## pristine InP(110) after adsorption of 4.1 HF/nm², reaction HF(g) → HF(surface, split or whole), 1.47 nm² supercell
RPBE//r²SCAN+rVV10 results
remark: r2SCAN+rVV10 missed its lab check on metals; a rebuilt layer, which a real surface needn't reach
integral reaction energy at this coverage, averaged from zero coverage: -0.70 eV
mean differential reaction energy over the coverage step from 2.0 per nm² to this coverage: -0.72 eV

## initially bare W(110), after adsorbing 1.2 H per nm², reaction 1/2 H2(g) → H(surface), 0.85 nm² cell
r²SCAN+rVV10 results
remark: this method missed its lab check
integral reaction energy at this coverage, averaged from zero coverage: -0.85 eV

## originally adsorbate-free Ge(100) with buckled dimer rows in p(2×2) order, with 6.3 H nm⁻² added by adsorption, reaction H(g) → H(surface), 1.28 nm² supercell
RPBE//r²SCAN+rVV10 results
remark: r2SCAN+rVV10 missed its lab check on metals
integral reaction energy at this coverage, averaged from zero coverage: -2.67 eV

## AlN(10-10), with one OH on each top Al and one H on each top N, after replacing 2.2 OH per nm² by F, reaction OH(surface) + 1/2 F2(g) → F(surface) + 1/2 O2(g) + 1/2 H2(g), 0.93 nm² cell
rev-vdW-DF2//r²SCAN+rVV10 results
remark: not checked against measurements; the starting surface has a lower form
integral reaction energy at this coverage, averaged from zero coverage: -0.71 eV

## rearranged form of bare β-Si3N4(0001), after replacing 2 N by 3 O at 2.7 places per nm², reaction 2 N(surface) + 3 H2O(g) → 3 O(surface) + 2 NH3(g), 1.50 nm² supercell
r²SCAN+rVV10 results
remark: not checked against measurements; a rebuilt layer, which a real surface needn't reach; its edge-sharing tetrahedra may be unusually reactive
integral reaction energy at this coverage, averaged from zero coverage: -5.65 eV
mean differential reaction energy over the coverage step from 2.0 per nm² to this coverage: -5.24 eV

## initially bare TiN(100), after replacing 1.4 N per nm² by 3 Cl each, reaction N(surface) + 3/2 Cl2(g) → 3 Cl(surface) + 1/2 N2(g), 0.71 nm² cell
rev-vdW-DF2//r²SCAN+rVV10 results
remark: not checked against measurements
integral reaction energy at this coverage, averaged from zero coverage: -4.99 eV

## Cl adsorbed on clean Al(111), coverage 4.8 nm⁻², reaction HCl(g) → Cl(surface) + 1/2 H2(g), 0.83 nm² supercell
r²SCAN+rVV10 results
remark: this method missed its lab check; a rebuilt layer, which a real surface needn't reach
integral reaction energy at this coverage, averaged from zero coverage: -1.31 eV

## initially bare Cu(110), after adsorbing 1.4 H per nm², reaction 1/2 H2(g) → H(surface), 0.72 nm² cell
r²SCAN+rVV10 results
remark: this method missed its lab check
integral reaction energy at this coverage, averaged from zero coverage: -0.30 eV

## rearranged form of bare C54-TiSi2(001), after adsorbing 7.7 Cl per nm², reaction Cl(g) → Cl(surface), 1.57 nm² cell
rev-vdW-DF2//r²SCAN+rVV10 results
remark: not checked against measurements; a rebuilt layer, which a real surface needn't reach
integral reaction energy at this coverage, averaged from zero coverage: -3.76 eV

## hydroxylated bixbyite In2O3(111) [3.4 bridging OH nm⁻², 2.3 OH nm⁻² → Br], reaction OH(surface) + 1/2 Br2(g) → Br(surface) + 1/2 O2(g) + 1/2 H2(g), 1.78 nm² supercell
RPBE//r²SCAN+rVV10 results
remark: not checked against measurements
integral reaction energy at this coverage, averaged from zero coverage: 1.01 eV

## initially bare m-HfO2(-111) after adsorption of 5.3 HCl/nm², reaction HCl(g) → HCl(surface, split or whole), 1.31 nm² supercell
RPBE//r²SCAN+rVV10 results
remark: not checked against measurements; a rebuilt layer, which a real surface needn't reach
integral reaction energy at this coverage, averaged from zero coverage: -0.86 eV
mean differential reaction energy over the coverage step from 3.1 per nm² to this coverage: -0.53 eV

## restructured surface of fluorine-containing amorphous Al2O3 following exchange of 2.7 oxygen atoms per nm² for 2 F apiece, reaction O(surface) + F2(g) → 2 F(surface) + 1/2 O2(g), 1.11 nm² supercell
r²SCAN+rVV10 results
remark: not checked against measurements; one patch of a glass that a learned potential made
integral reaction energy at this coverage, averaged from zero coverage: -4.85 eV

## RuAl (110) surface, bare before adsorption, with 8.0 × 10¹⁴ Br atoms/cm² adsorbed, reaction Br(g) → Br(surface), 1.00 nm² supercell
RPBE//r²SCAN+rVV10 results
remark: r2SCAN+rVV10 missed its lab check; r2SCAN+rVV10's magnetism here may be an artefact
integral reaction energy at this coverage, averaged from zero coverage: -2.53 eV

## Br adsorbed on clean Ru(0001), coverage 15.9 nm⁻², reaction HBr(g) → Br(surface) + 1/2 H2(g), 0.76 nm² supercell
rev-vdW-DF2//r²SCAN+rVV10 results
remark: r2SCAN+rVV10 missed its lab check; a rebuilt layer, which a real surface needn't reach
integral reaction energy at this coverage, averaged from zero coverage: -0.64 eV

## hydroxylated β-Ga2O3(010), with 5.8 terminal OH and 5.8 bridging OH per nm², after replacing 8.7 OH per nm² by Br, reaction OH(surface) + 1/2 Br2(g) → Br(surface) + 1/2 O2(g) + 1/2 H2(g), 1.37 nm² cell
HSE06//r²SCAN+rVV10 results
remark: not checked against measurements; a rebuilt layer, which a real surface needn't reach
integral reaction energy at this coverage, averaged from zero coverage: 1.85 eV

## Si0.5Ge0.5(100)-(2×1), one H on each dimer atom, with 1.6 H nm⁻² subsequently substituted by Cl, reaction H(surface) + HCl(g) → Cl(surface) + H2(g), 1.23 nm² supercell
r²SCAN+rVV10 results
remark: this method missed its lab check on metals; one random arrangement of the alloy
integral reaction energy at this coverage, averaged from zero coverage: -0.86 eV
mean differential reaction energy over the coverage step from 0.8 per nm² to this coverage: -0.85 eV